DFT results

Formula & System & Functional & Remark & Result \\
\hline
Ge-Ge bond scission by HF(aq) in Ge(GeH3)(SiH3)(OH)-GeH3 (a molecular model of SiGe) & 3 extra explicit H2O, [etchant] = 1 M, direct route, no adduct & LC-ωPBE-D3(BJ)/SMD//B3LYP-D4 & this method missed its lab check; the change with temperature is unreliable; ωB97M-V's barriers for Ge and SiGe are far above those from measured etch rates & lg(k/s⁻¹) per bond from Eyring theory at 80 °C and c(etchant) = 1 mol/L -10.3 \\
Si–O bond cleavage in Si(OSiH3)2(OH)-OSiH3 (a cluster model of SiO2) by HF together with H3O⁺ in aqueous solution & 3 extra explicit H2O, [preassociated etchant] = 1 M, associative mechanism & LC-ωPBE-D3(BJ)/SMD//B3LYP-D4 & this method missed its lab check; the change with temperature is unreliable & log10 of the per-bond transition state theory rate in s⁻¹ at 80 °C with 1 M preformed etchant complex 0.1 \\
Ge–Ge bond cleavage in the SiGe cluster model Ge(SiH3)2(OH)-GeH3 by F⁻ in aqueous solution & 3 extra explicit H2O, [etchant] = 1 M, direct route, no adduct & ωB97M-V/C-PCM//B3LYP-D4 & this method missed its lab check; the change with temperature is unreliable; ωB97M-V's barriers for Ge and SiGe are far above those from measured etch rates & lg(k/s⁻¹) per bond from Eyring theory at 80 °C and c(etchant) = 1 mol/L -6.2 \\
hydrolytic cleavage of the germanium–silicon bond of the SiGe model compound Ge(SiH3)3-SiH3 by H2O in an aqueous medium & model with 3 extra explicit waters, reacting directly in pure water without forming an adduct & PBE0-D3(BJ)/SMD//B3LYP-D4 & this method missed its lab check; the change with temperature is unreliable; ωB97M-V's barriers for Ge and SiGe are far above those from measured etch rates & log10 of the per-bond transition state theory rate in s⁻¹ at 80 °C in pure H2O -19.9; log10 of the per-bond transition state theory rate in s⁻¹ at 160 °C in pure H2O -15.1 \\
aqueous cleavage of the Si-N bond of SiF3-NHSiH3 (a cluster model of silicon nitride) by water (helped by NH4⁺) & plus 3 explicit H2O, etchant conc. 1 M, proceeding associatively & r2SCAN-D4/SMD//B3LYP-D4 & this method missed its lab check; the change with temperature is unreliable; ωB97M-V's Si-N barriers are far below those from measured etch rates & lg(k/s⁻¹) per bond from Eyring theory at 80 °C and c(etchant) = 1 mol/L 7.0 \\
OH⁻-induced splitting of InCl2(H2O)-SbH2 (InSb model cluster) at its In–Sb bond under aqueous conditions & hydrolysis reaction, 3 additional explicit waters, etchant concentration 1 mol/L & r2SCAN-D4/SMD//B3LYP-D4 & this method missed its lab check; the change with temperature is unreliable; the metal has fewer neighbors than in many solids, so may react far more easily than its film; the metal may hold too few waters; ωB97M-V's barriers on metals are below measured ones & lg(k/s⁻¹) per bond from Eyring theory at 80 °C and c(etchant) = 1 mol/L -3.8 \\
aqueous cleavage of the Si-F bond of Si(OSiH3)3-F (a cluster model of fluorinated SiO2) by acid hydrolysis with H3O⁺ & plus 3 explicit H2O, etchant conc. 1 M, proceeding associatively & DLPNO-CCSD(T)/CBS//B3LYP-D4 plus ωB97M-V/SMD solvation & this method missed its lab check; the change with temperature is unreliable; probably too high, as the hydronium must stay beside the bond & lg(k/s⁻¹) per bond from Eyring theory at 80 °C and c(etchant) = 1 mol/L -7.2; lg(k/s⁻¹) per bond from Eyring theory at 160 °C and c(etchant) = 1 mol/L -5.5 \\
rupture of the Si–O linkage of Si(OH)2F-OH by HF acting together with H3O⁺ in water & 3 extra explicit H2O, [preassociated etchant] = 1 M, associative mechanism & PBE0-D3(BJ)/SMD//B3LYP-D4 & this method missed its lab check; the change with temperature is unreliable & log10 of the per-bond transition state theory rate in s⁻¹ at 80 °C with 1 M preformed etchant complex 4.0 \\
the aqueous cleavage of the Si-O bond of SiF3-OSi(OH)3 (a cluster model of SiO2) by water (helped by HF) & 3 further explicit waters, etchant at 1 mol/L, associative path & r2SCAN-D4/SMD//B3LYP-D4 & this method missed its lab check; the change with temperature is unreliable & lg(k/s⁻¹) per bond from Eyring theory at 80 °C and c(etchant) = 1 mol/L 5.1 \\
the aqueous cleavage of the Si-H bond of Si(SiH3)3-H (a cluster model of silicon) by OH⁻ with N(CH3)4⁺ & 3 further explicit waters, etchant at 1 mol/L, its parts already together, associative path & LC-ωPBE-D3(BJ)/SMD//B3LYP-D4 & this method missed its lab check; the change with temperature is unreliable & log10 of the per-bond transition state theory rate in s⁻¹ at 80 °C with 1 M preformed etchant complex -0.5 \\
the aqueous cleavage of the Si-Si bond of SiH2(SiH3)-SiH3 (a cluster model of silicon) by HF with acetic acid & 3 further explicit waters, etchant at 1 mol/L, its parts already together, associative path & LC-ωPBE-D3(BJ)/SMD//B3LYP-D4 & this method missed its lab check; the change with temperature is unreliable & log10 of the per-bond transition state theory rate in s⁻¹ at 80 °C with 1 M preformed etchant complex -5.2 \\
the aqueous oxidation of the Ge-Ge bond of GeH2F-GeH3 (a cluster model of germanium) by HO2⁻ & 3 further explicit waters, etchant at 1 mol/L, multistep oxidation & LC-ωPBE-D3(BJ)/SMD//B3LYP-D4 & this method missed its lab check; the change with temperature is unreliable; ωB97M-V's barriers for Ge and SiGe are far above those from measured etch rates & lg(k/s⁻¹) per bond from Eyring theory at 80 °C and c(etchant) = 1 mol/L -4.5 \\
Ge(GeH3)3–OH + H3PO4 reaction in water (Ge–O cleavage, cluster model of Ge) & plus 3 explicit H2O, etchant conc. 1 M, proceeding associatively & r2SCAN-D4/SMD//B3LYP-D4 & this method missed its lab check; the change with temperature is unreliable; rough, as its top isn't a saddle & lg(k/s⁻¹) per bond from Eyring theory at 80 °C and c(etchant) = 1 mol/L 3.2; lg(k/s⁻¹) per bond from Eyring theory at 160 °C and c(etchant) = 1 mol/L 3.2 \\
Ga–N bond cleavage in Ga(OH)2(H2O)-NHGa(OH)2(H2O) (a cluster model of GaN) by HF together with H3O⁺ in aqueous solution & explicit solvation by 3 extra waters, 1 molar etchant in preassociated form, bond from metal to entering group formed first & ωB97M-V/C-PCM//B3LYP-D4 & this method missed its lab check; the change with temperature is unreliable; the metal has fewer neighbors than in many solids, so may react far more easily than its film; the metal may hold too few waters; ωB97M-V's barriers on metals are below measured ones; forms with a further bridge, which can be much lower, were left out & log10 of the per-bond transition state theory rate in s⁻¹ at 80 °C with 1 M preformed etchant complex 0.8 \\
attack of aqueous HF on Si(GeH3)2(SiH3)–H (molecular model of SiGe) with Si–H bond rupture & plus 3 explicit H2O, etchant conc. 1 M, proceeding associatively & PBE0-D3(BJ)/SMD//B3LYP-D4 & this method missed its lab check; the change with temperature is unreliable & lg(k/s⁻¹) per bond from Eyring theory at 80 °C and c(etchant) = 1 mol/L -0.9 \\
the aqueous cleavage of the Si-O bond of Si(CH3)3-OSi(OH)3 (a cluster model of a silylated oxide or low-k film) by H2PO4⁻ & 3 further explicit waters, etchant at 1 mol/L, direct path with no adduct & r2SCAN-D4/SMD//B3LYP-D4 & this method missed its lab check; the change with temperature is unreliable & lg(k/s⁻¹) per bond from Eyring theory at 80 °C and c(etchant) = 1 mol/L -5.8; lg(k/s⁻¹) per bond from Eyring theory at 160 °C and c(etchant) = 1 mol/L -4.2 \\
cleavage of the In–N bond by H3PO4 in water for the In(OH)2(H2O)-NH2 cluster model of InN & 3 extra explicit H2O, [etchant] = 1 M, incoming ligand coordinates to the metal first & PBE0-D3(BJ)/SMD//B3LYP-D4 & this method missed its lab check; the change with temperature is unreliable; the metal has fewer neighbors than in many solids, so may react far more easily than its film; the metal may hold too few waters; ωB97M-V's barriers on metals are below measured ones & lg(k/s⁻¹) per bond from Eyring theory at 80 °C and c(etchant) = 1 mol/L 4.0; lg(k/s⁻¹) per bond from Eyring theory at 160 °C and c(etchant) = 1 mol/L 5.6 \\
H2SO4-mediated Si–O bond hydrolysis in SiF3–OSiH3 (SiO2 cluster model) in water & 3 extra explicit H2O, [preassociated etchant] = 1 M, associative mechanism & r2SCAN-D4/SMD//B3LYP-D4 & this method missed its lab check; the change with temperature is unreliable & log10 of the per-bond transition state theory rate in s⁻¹ at 80 °C with 1 M preformed etchant complex 4.5; log10 of the per-bond transition state theory rate in s⁻¹ at 160 °C with 1 M preformed etchant complex 4.3 \\
rupture of the silicon–oxygen bond of the low-k organosilicate model compound Si(CH3)3-OSiH3 by the H2PO4⁻ anion in an aqueous medium & 3 extra explicit H2O, [etchant] = 1 M, direct route, no adduct & r2SCAN-D4/SMD//B3LYP-D4 & this method missed its lab check; the change with temperature is unreliable & lg(k/s⁻¹) per bond from Eyring theory at 80 °C and c(etchant) = 1 mol/L -5.6; lg(k/s⁻¹) per bond from Eyring theory at 160 °C and c(etchant) = 1 mol/L -4.0 \\
Si-Br bond breaking on halogen-etched silicon with H2O as the attacking species (Si(SiH3)3-Br cluster, aq.) & associative reaction in pure water with 3 more waters included explicitly & PBE0-D3(BJ)/SMD//B3LYP-D4 & this method missed its lab check; the change with temperature is unreliable; rough, as its top isn't a saddle & log10 of the per-bond transition state theory rate in s⁻¹ at 80 °C in pure H2O 7.9; log10 of the per-bond transition state theory rate in s⁻¹ at 160 °C in pure H2O 7.6 \\
cleavage by H3PO4 in water of the Si–N bond of a corner Si(OH)-NH unit in the silicon nitride cage cluster Si4(NH)6 with its remaining corners capped by H & plus 3 explicit H2O, etchant conc. 1 M, proceeding associatively & PBE0-D3(BJ)/SMD//B3LYP-D4 & this method missed its lab check; the change with temperature is unreliable; ωB97M-V's Si-N barriers are far below those from measured etch rates & lg(k/s⁻¹) per bond from Eyring theory at 80 °C and c(etchant) = 1 mol/L 9.7; lg(k/s⁻¹) per bond from Eyring theory at 160 °C and c(etchant) = 1 mol/L 10.2 \\
cleavage of the Si–O bond by HCl in water for the SiF3-OSi(OH)3 cluster model of SiO2 & 3 extra explicit H2O, [preassociated etchant] = 1 M, associative mechanism & PBE0-D3(BJ)/SMD//B3LYP-D4 & this method missed its lab check; the change with temperature is unreliable & log10 of the per-bond transition state theory rate in s⁻¹ at 80 °C with 1 M preformed etchant complex -0.3 \\
aqueous cleavage of the Ge-Si bond of Ge(OSiH3)2(SiH3)-SiH3 (a cluster model of SiGe under its native oxide) by water & model with 3 extra explicit waters, reacting directly in pure water without forming an adduct & r2SCAN-D4/SMD//B3LYP-D4 & this method missed its lab check; the change with temperature is unreliable; ωB97M-V's barriers for Ge and SiGe are far above those from measured etch rates & log10 of the per-bond transition state theory rate in s⁻¹ at 80 °C in pure H2O -10.7; log10 of the per-bond transition state theory rate in s⁻¹ at 160 °C in pure H2O -8.0 \\
Si–O bond-breaking reaction of the HF2⁻ anion with the silylated oxide or low-κ film model cluster Si(CH3)3-OSi(OH)3 in water & plus 3 explicit H2O, etchant conc. 1 M, proceeding associatively & r2SCAN-D4/SMD//B3LYP-D4 & this method missed its lab check; the change with temperature is unreliable & lg(k/s⁻¹) per bond from Eyring theory at 80 °C and c(etchant) = 1 mol/L -0.6 \\
scission of the Si-N bond of Si(NH2)3-N(SiH3)2 (a Si3N4 model cluster) by HF2⁻ in aqueous solution & plus 3 explicit H2O, etchant conc. 1 M, proceeding associatively & LC-ωPBE-D3(BJ)/SMD//B3LYP-D4 & this method missed its lab check; the change with temperature is unreliable; probably overstates the barrier, as another protonated group would leave first; ωB97M-V's Si-N barriers are far below those from measured etch rates & lg(k/s⁻¹) per bond from Eyring theory at 80 °C and c(etchant) = 1 mol/L -1.4 \\
Si-O bond breaking by HF(aq) in a cluster model of HSQ (SiH2(OH)-OSiH3) & plus 3 explicit H2O, etchant conc. 1 M, proceeding associatively & DLPNO-CCSD(T)/CBS//B3LYP-D4 plus ωB97M-V/SMD solvation & this method missed its lab check; the change with temperature is unreliable & lg(k/s⁻¹) per bond from Eyring theory at 80 °C and c(etchant) = 1 mol/L 2.4 \\
Si–O bond cleavage in the silicon oxynitride cluster model Si(OSiH3)2(NH2)-OSiH3 by HF together with H3O⁺ in aqueous solution & 3 extra explicit H2O, [preassociated etchant] = 1 M, associative mechanism & ωB97M-V/C-PCM//B3LYP-D4 & this method missed its lab check; the change with temperature is unreliable; probably overstates the barrier, as another protonated group would leave first & log10 of the per-bond transition state theory rate in s⁻¹ at 80 °C with 1 M preformed etchant complex 7.7 \\
Si–Si bond rupture on H₂O attack in aqueous medium (silicon represented by the cluster SiHF2–SiH3) & associative reaction in pure water with 3 more waters included explicitly & ωB97M-V/C-PCM//B3LYP-D4 & this method missed its lab check; the change with temperature is unreliable & log10 of the per-bond transition state theory rate in s⁻¹ at 80 °C in pure H2O -2.8; log10 of the per-bond transition state theory rate in s⁻¹ at 160 °C in pure H2O -1.4 \\
HF2⁻-induced splitting of Ge(OH)3-SiH3 (SiGe model cluster) at its Ge–Si bond under aqueous conditions & plus 3 explicit H2O, etchant conc. 1 M, proceeding associatively & PBE0-D3(BJ)/SMD//B3LYP-D4 & this method missed its lab check; the change with temperature is unreliable; ωB97M-V's barriers for Ge and SiGe are far above those from measured etch rates & lg(k/s⁻¹) per bond from Eyring theory at 80 °C and c(etchant) = 1 mol/L -10.8 \\
the aqueous cleavage of the Ge-Si bond of GeH(SiH3)F-SiH3 (a cluster model of SiGe) by water & 3 further explicit waters, in pure water, associative path & r2SCAN-D4/SMD//B3LYP-D4 & this method missed its lab check; the change with temperature is unreliable; ωB97M-V's barriers for Ge and SiGe are far above those from measured etch rates & log10 of the per-bond transition state theory rate in s⁻¹ at 80 °C in pure H2O -10.7; log10 of the per-bond transition state theory rate in s⁻¹ at 160 °C in pure H2O -7.8 \\
aqueous cleavage of the Si-O bond of Si(C3H7)(OH)2-OSiH3 (a cluster model of a low-k film or a silane's monolayer) by acid hydrolysis with H3O⁺ & plus 3 explicit H2O, etchant conc. 1 M, proceeding associatively & LC-ωPBE-D3(BJ)/SMD//B3LYP-D4 & this method missed its lab check; the change with temperature is unreliable; probably too high, as the hydronium must stay beside the bond & lg(k/s⁻¹) per bond from Eyring theory at 80 °C and c(etchant) = 1 mol/L -2.2; lg(k/s⁻¹) per bond from Eyring theory at 160 °C and c(etchant) = 1 mol/L -1.3 \\
cleavage of the Ga–Sb bond by HF in water for the Ga(OH)2(H2O)-SbH2 cluster model of GaSb & 3 extra explicit H2O, [etchant] = 1 M, incoming ligand coordinates to the metal first & ωB97M-V/C-PCM//B3LYP-D4 & this method missed its lab check; the change with temperature is unreliable; the metal has fewer neighbors than in many solids, so may react far more easily than its film; the metal may hold too few waters; ωB97M-V's barriers on metals are below measured ones & lg(k/s⁻¹) per bond from Eyring theory at 80 °C and c(etchant) = 1 mol/L -4.2 \\